Simulation summary

Sc2MnGaC [C2/m] by MS-PBEl => DOS within ~0.4 eV of E_F 0.370 states/eV per atom
SrPd2GeP [I4mm], Li on the Pd site (LiPd), substituted fraction x = 1/10 by r²SCAN+SOC => DOS within ~0.4 eV of E_F 0.412 states/eV per atom
Ba2SrInO [P4/mmm], neutral vacant In site (VIn), calculated in a cell of 40 atoms by DFT-r2SCAN => DOS within ~0.4 eV of E_F 0.544 states/eV per atom
HfPd9Zn2 [P4/mmm], Au on the Pd site (AuPd) (site 3 of 4), substituted fraction x = 1/18 by v2-sregTM => DOS within ~0.4 eV of E_F 0.736 states/eV per atom
Zr3CN [R3m], neutral vacant N site (VN), calculated in a cell of 35 atoms by DFT-HSE06 (remark: doubtful: the average over energy may be far from the value at the Fermi level itself, and can even change the other way) => DOS within ~0.4 eV of E_F 0.399 states/eV per atom
WMo3CrC5 [Amm2] by DFT-HSE06 => DOS within ~0.4 eV of E_F 0.162 states/eV per atom
Fe15Si [Pm-3m], neutral Fe vacancy (site 1 of 4), 32-atom cell by TM => DOS within ~0.4 eV of E_F 0.815 states/eV per atom, spin polarization near E_F -0.53 %, net spin magnetic moment per cell 68.03 Bohr magnetons, highest spin moment of any atom 2.557 Bohr magnetons
Ti4C3Ge MAX phase, In on the Ge site (InGe), doped with 25% indium by DFT (LDA) => DOS within ~0.4 eV of E_F 0.291 states/eV per atom
Ti4Cu3Al [P4mm], Hf on the Ti site (HfTi) (site 2 of 4), substituted fraction x = 1/16 by mBEEF => DOS within ~0.4 eV of E_F 0.520 states/eV per atom
CaIrSn [P31m], neutral vacant Sn site (VSn), calculated in a cell of 27 atoms by DFT-PBEsol => DOS within ~0.4 eV of E_F 0.472 states/eV per atom
MgCu2Zn4 [I4/mmm], In on the Mg site (InMg), substituted fraction x = 1/4 by DFT (LDA) => DOS within ~0.4 eV of E_F 0.303 states/eV per atom
Sc9ZrIn2 [P4/mmm], Hf on the Sc site (HfSc) (site 1 of 4), substituted fraction x = 1/18 by MS-PBEl => DOS within ~0.4 eV of E_F 1.285 states/eV per atom
Zr2CuS4 [I41/amd], Au on the Cu site (AuCu), substituted fraction x = 1/4 by optPBE-vdW => DOS within ~0.4 eV of E_F 0.403 states/eV per atom
Ca2MgPt4Si3 [P-4m2], neutral vacant Si site (VSi) (5-fold site), calculated in a cell of 30 atoms by DFT-r2SCAN => DOS within ~0.4 eV of E_F 0.469 states/eV per atom
Ba3YHf2O9 [P-3m1], K on the Ba site (KBa) (site 1 of 2), doped with 16.7% potassium by DFT-HSE06 (remark: doubtful: a missing or small moment may come from starting with too little spin, or none) => DOS within ~0.4 eV of E_F 0.552 states/eV per atom
Ba5Ga2Bi5 [C2/m] by HISS => DOS within ~0.4 eV of E_F 0.319 states/eV per atom
Ti4CO [I41md] by r²SCAN+D3(BJ) => DOS within ~0.4 eV of E_F 0.479 states/eV per atom
Co3N [P6322] by DFT-HSE06 (remark: doubtful: the cell isn't fully relaxed) => DOS within ~0.4 eV of E_F 0.204 states/eV per atom, spin polarization near E_F -69.06 %, highest spin moment of any atom 2.110 Bohr magnetons
Ta2Ru [Cmcm], neutral Ta-on-Ru antisite defect (TaRu), calculated in a cell of 36 atoms by r²SCAN+SOC => DOS within ~0.4 eV of E_F 0.599 states/eV per atom
CaPtZnAl2 [I4mm], Mg on the Zn site (MgZn), substituted fraction x = 1/9 by optPBE-vdW => DOS within ~0.4 eV of E_F 0.489 states/eV per atom
Y5Si3 [P63/mcm], Na substituting for Si, 1 in 12 by DFT-r2SCAN => DOS within ~0.4 eV of E_F 0.662 states/eV per atom
Sr3BiO6 [R-3] by TASK => DOS within ~0.4 eV of E_F 0.964 states/eV per atom
Ti2In5 [P4/mbm], V substituting for In (site 2 of 2), 1 in 20 by DFT-HSE06 => DOS within ~0.4 eV of E_F 0.324 states/eV per atom, spin polarization near E_F -5.22 %, net spin magnetic moment per cell 2.72 Bohr magnetons, highest spin moment of any atom 2.711 Bohr magnetons
IrAl3 [P42/mnm] by v2-sregTM => DOS within ~0.4 eV of E_F 0.151 states/eV per atom